First-principles data

r2SCAN predicts that BaCl4 in P-1 (remark: doubtful) has an electron band mass of 2.10 m_0.
PBEsol gives BaSeI in Immm an electron band mass of 0.82 m_0.
LDA gives NbRuBi in F-43m an electron band mass of 0.29 m_0.
BLYP predicts that Na2In3BrCl4 in C2/m (remark: doubtful) has an electron band mass of 0.51 m_0.